Simulation summary

crystal	space group	theory	nearest neighbours (Mn–Pt) [Å]	nearest neighbours (Mo–Pt) [Å]	nearest neighbours (Pt–Pt) [Å]
MoMn2Pt9	P4/mmm	DFT (r2SCAN)	2.74	2.75	2.75